Computed values

HSE06 ΔSCF on r2SCAN+rVV10 geometries gives a Si atom (bonded to F and 3 C) of intact adsorbed SiMe3F on am-Al₂O₃ with a surface OH concentration of 7.2 per nm² (coverage 0.90 per nm²) (remark: not checked against measurements; one small patch, and a learned potential made the glass; the surface is metastable, as it has a lower form) a core-level Si 2p3/2 binding-energy shift (relative to Si bonded to F and 3 C in gaseous SiMe3F) of 0.29 eV. r²SCAN predicts that an O atom (bonded to 1 In and 3 Zn; 3.42 Å from the defect) at an O vacancy (charge +2; the missing O was bonded to 1 Ga and 3 Zn; nearest metals Zn at 1.9 Å, Zn at 2.4 Å, Ga at 2.8 Å, Zn at 3.0 Å and Zn at 3.1 Å) in amorphous oxide with a metal composition of In:Ga:Zn = 1:3:6 (remark: such values missed their lab check; a learned potential made the glass) has a nuclear quadrupole coupling constant C_Q of ¹⁷O of -2.21 MHz and a η (EFG) of 0.87. HSE06 on r2SCAN+rVV10 geometries gives a free-standing (110) film of 5 cation layers cut from zinc blende (F-43m) ZnO (indexed on a 4.5 × 4.5 × 4.5 Å cell, bare) (remark: this method missed its lab check; the k-mesh can miss a band edge) an average bulk-referenced IP of the two surfaces of 7.06 eV. rev-vdW-DF2//r2SCAN+rVV10 gives (cyclopentadienyl)tris(dimethylamido)hafnium adsorbed on bare W(110) (1.13 nm² cell) (remark: this method missed its lab check on desorption; crowded by its periodic images; the adsorbed molecule has a nearly broken bond) a molecular adsorption energy (negative if bound) of -3.48 eV. DLPNO-CCSD(T)/CBS//B3LYP-D4 plus ωB97M-V/SMD solvation with no outer waters gives the ligand exchange [Ti(OH)₄(H₂O)₂] + C₅H₉NO₄ → [Ti(C₅H₇NO₄)(OH)₂(H₂O)] + 3 H₂O in water (ligand, in any protonation state: L-glutamate) (remark: not checked against measurements, and ωB97M-V/SMD's mean absolute error on binding constants is 8.1 log units) a logarithm of the equilibrium constant (log_10 K) at 25 °C of 10.8. ωB97M-V//ωB97X-D3(BJ) gives SiH₃⁺ formation by elimination of neutral SeCl from gas-phase Se(SiH₃)Cl⁺ (remark: not checked against measurements) a reaction energy for dissociation at 0 K of 2.05 eV. ωB97M-V//PBE0-D3(BJ) predicts that the gas-phase reaction PtI4 → PtI3 + I (remark: not checked against measurements; spin-contaminated; the program warned about an electronic state; a species has a lower, rearranged form) has a BDE at 298 K of 123.8 kJ/mol, a free energy change ΔG for the reaction at 298 K, 1 bar of 83 kJ/mol, a free energy change ΔG for the reaction at 500 K, 1 bar of 54 kJ/mol and a free energy change ΔG for the reaction at 700 K, 1 bar of 25 kJ/mol. r2SCAN with HSE06 band edges predicts that C in an interstitial position in HfO₂ (No. 29) (remark: a lower state may be missing; a charge may not be stable; the host's gap may be too narrow) has a (2+/+) CTL above the VBM of 3.08 eV, a (2+/+) CTL below the CBM of 3.01 eV, a (+/0) CTL above the VBM of 3.23 eV and a (+/0) CTL below the CBM of 2.86 eV. RPBE//r2SCAN+rVV10 gives initially unpassivated ruthenium (0001) surface with fluorine adsorbed to an areal density of 4.0 atoms/nm² (0.76 nm² cell) (remark: r2SCAN+rVV10 missed its lab check on level shifts) a WF of 5.33 eV and a modification-induced work function change, ΔΦ of 0.53 eV. HSE predicts that V_N near the SiO₂/Si₃N₄ interface (0.3 Å into the amorphous Si3N4 from interface 2, at a site bonded to 3 Si) (remark: one site in one model; a metastable level; this method missed its lab check) has a 0/-1 CTL referenced to the VBM of amorphous SiO₂ of 4.39 eV and a thermodynamic transition level (0/-1), energy below the conduction band minimum of amorphous SiO₂ of 3.09 eV. RPBE + dilute-defect thermodynamics predicts that Al₅W (No. 182) (0.2 at.% excess W) (remark: the same calculation in r2SCAN missed its lab check on diffusion in compounds; a lower path may exist) has an apparent c-axis diffusion activation energy at 300 °C, W antisite–vacancy complex mechanism, formation plus migration of 2.90 eV. GGA-PBEsol gives the rock-salt TiN(001) / CsCl-type RuAl(110) junction (listed from the bottom up, matched at 4:3 surface cells, strained by up to 2.9%, each crystal's close-packed rows turned from the last one's by 11°) (remark: the same calculation in r2SCAN missed its lab check; an idealized interface) an adhesion work Wa of RuAl on underlying TiN of 2.26 J/m2. HSE06 ΔSCF on r2SCAN geometries gives an O atom (neighbours Ga at 1.83 Å (which has 4 O), Ga at 1.85 Å (4 O), Ga at 1.95 Å (5 O); 2.42 Å from the defect) at an O vacancy holding one H (charge +1; as H on metal; the missing O was bonded to 2 In and 2 Ga; nearest metals In at 2.0 Å, Ga at 2.3 Å, In at 2.3 Å, Ga at 2.4 Å and In at 2.9 Å) in amorphous oxide with a metal composition of In:Ga:Zn = 3:2:1 (remark: not checked against measurements; a learned potential made the glass; without the cell's charged background, about 0.2 eV higher per unit of positive charge) an O 1s core-level shift (CLS) from the mean O binding energy in the pristine film of 1.19 eV. ωB97M-V//ωB97X-D3(BJ) gives the gas-phase dissociation IrCp(CO)(SMe2)⁻ (in loosely held pieces) → IrCp(SMe2)⁻ + CO (remark: not checked against measurements; the ion is at best metastable; a dipole-bound anion wouldn't show in this basis) a reaction energy for dissociation at 0 K of 2.07 eV. G0W0@r2SCAN + r2SCAN+rVV10 relaxation energies gives a Sn dopant on a Zn site in ZnTe (No. 216) (remark: spin-orbit coupling matters here, and is left out; a charge may not be stable; not converged with the cell's size; not checked against measurements) a (0/2−) CTL above the VBM of 2.55 eV. rev-vdW-DF2 predicts that a freestanding 2H-phase MoS₂ monolayer with one S atom replaced by N under 4% in-plane biaxial tension has a stable charge state at midgap Fermi level of 0.00 e.